{"formula": "three-step Ru(butadiene)(ethylbenzene)/O2/H2 thermal ALD process for Ru on Ru(0001)", "case": "doses: 10 Pa for 2 s then 100 Pa for 10 s then 100 Pa for 10 s, with 5 s purges, PhEt: ethylbenzene", "xc": "a mean-field microkinetic model on r²SCAN+rVV10//rev-vdW-DF2 (worse than guessing on published processes)", "remark": "this model missed its lab check; the precursor already loosens a ligand as it lands; the model has no sink for the precursor's carbon, so any that stays limits growth; near this end, the lack of growth may be false, as a ligand can't leave in the model", "T_min of the ALD window (scan range 50–400 °C) [°C]": 200}
{"formula": "α-quartz SiO2", "sg": "P3221", "case": "Ga on Si's site, charge 0, spin 1/2, about C1 symmetry", "xc": "HSE06", "remark": "HSE06, which gave the structure, may spread the hole too far", "total net spin on gallium atoms [electrons]": -0.01, "total net spin on oxygen atoms [electrons]": 1.02, "total net spin on silicon atoms [electrons]": -0.01}
{"formula": "free-standing HfO2 slab (parent phase: polar orthorhombic Pca21, orientation: (011), cation layers: 8)", "case": "c-axis polarization, substitution of 2 F for one O on both sides of the slab (1 per side, cell area 37 Å²)", "xc": "r²SCAN+rVV10", "remark": "not checked against measurements; it may have no barrier to the lower form; only metastable", "ECN of cation layer 7 from the P+ surface": 7.1, "ECN of cation layer 8 from the P+ surface": 5.8}
{"formula": "amorphous In-Ga oxide (In:Ga = 3:1)", "case": "Ga atom (bonded to 4 O; 2.46 Å from the defect) at interstitial H (charge -1; as a hydroxyl; nearest metals Ga at 2.5 Å, Ga at 2.5 Å, In at 2.5 Å, In at 2.6 Å and In at 2.7 Å)", "xc": "HSE06 on r²SCAN geometries", "remark": "such values missed their lab check; a learned potential made the glass; metals trap two of the electrons, and in HSE06 such forms are almost never as stable as charge +1; the sign means little, as η is near 1", "C_Q (e²qQ/h) of ⁷¹Ga [MHz]": -14.6}